Computed values

Within r2SCAN, vanadium aluminum germanide (VAlGe) (P4/nmm, #129) is found to have an electrons per atom (filled shells, V 3d) of 4.1, a band centre from the Fermi level (filled shells, V 3d) of -2.29 eV, an electrons per atom (filled shells, Al 3p) of 2.0, a band centre from the Fermi level (filled shells, Al 3p) of -5.06 eV, an electrons per atom (filled shells, Ge 4s) of 1.3 and a band centre from the Fermi level (filled shells, Ge 4s) of -9.78 eV.
InPSe2S2 (C2, #5) was studied in HSE06, where its calculated least direct gap equals 3.04 eV and its calculated band gap with spin-orbit coupling equals 2.73 eV.
Within r2SCAN, Y2RhCu2 intermetallic (C2/m, #12) is found to have an interband ε2 (0.5 eV) of 73, an interband ε2 (0.75 eV) of 47, an interband ε2 (1 eV) of 31, an interband ε2 (1.25 eV) of 25, an interband ε2 (1.5 eV) of 24 and an interband ε2 (2 eV) of 18.
Within r2SCAN, Pd6Sb2As (P-62m) is found to have a width of hyperbolic range of 0.00 eV and a mean interband ε2 from 800 to 2500 nm of 26.
rhodium molybdenum oxide (RhMoO4) (I4_1md, #109) was studied in r²SCAN+U, where its electron mass (in the ab plane) equals 1.2 m_e and its electron mass (along c) equals 6.9 m_e.
Within r2SCAN, La2Pd3AuSn4 intermetallic (P-4m2, #115) is found to have an electrons per atom (filled shells, La 5d) of 2.1, a band centre from the Fermi level (filled shells, La 5d) of -2.15 eV, an electrons per atom (filled shells, La 4f) of 0.2, a band centre from the Fermi level (filled shells, La 4f) of -1.63 eV, an electrons per atom (filled shells, Pd 4d) of 9.3 and a band centre from the Fermi level (filled shells, Pd 4d) of -3.36 eV.
Ba2NiIr intermetallic (R3m, #160) was studied in r²SCAN+rVV10, where its resistivity times mean free path along worst axis equals 115 ×10⁻¹⁶ Ω m² and its spin polarisation of current equals 48 %.
Within r2SCAN, Ta6W (C2/m) is found to have a states at Fermi level with spin-orbit coupling of 1.07 per eV per atom and a cohesive energy with spin-orbit coupling of 7.56 eV/atom.
Within r2SCAN, the 99Ru Mössbauer effect in Mn2Ru3Al intermetallic (Cmmm, #65) is found to have a mean isomer shift against Ru metal of -0.20 mm/s.
Na2Ti3O7-type Li2Ti3O7 was studied in r2SCAN, where its nearest neighbours (Ti–O) equals 1.75 Å and its nearest neighbours (Li–O) equals 1.95 Å.
LaPd2Al intermetallic (P6_3/mmc, #194) was studied in r2SCAN, where its unscreened plasma energy of free electrons equals 4.81 eV, its least unscreened plasma energy over polarisations equals 3.71 eV, its lowest plasmon equals 12.02 eV, its plasmonic quality −ε1/ε2 at 633 nm equals 0.29, its sunlight absorbed by an opaque piece equals 39 % and its daylight through a 10 nm film equals 44 %.
Within HSE06, C12H13NO3RuSi (P-1) is found to have a calculated least direct gap of 3.56 eV and a calculated band gap with spin-orbit coupling of 3.53 eV.
VNiCuZn intermetallic (P4mm, #99) was studied in r2SCAN, where its volume equals 12.1 Å³ per atom.
Within r2SCAN, Zn3Al2 (R-3m) is found to have a colour CIELAB (L*) of 91, a colour CIELAB (a*) of 2, a colour CIELAB (b*) of -4 and a colour CIELAB (C*) of 4.
Within r2SCAN, HfZr2NiCu2Al3 (Amm2, #38) is found to have a states at the Fermi level per eV per atom of its element (Hf 5d) of 0.75, a states at the Fermi level per eV per atom of its element (Zr 4d) of 0.83, a states at the Fermi level per eV per atom of its element (Ni 3d) of 0.22, a states at the Fermi level per eV per atom of its element (Cu 3d) of 0.16 and a states at the Fermi level per eV per atom of its element (Al 3p) of 0.22.
potassium calcium rhenium hydride (KCaReH9) (Pnma, #62) was studied in HSE06, where its calculated band gap equals 0.00 eV.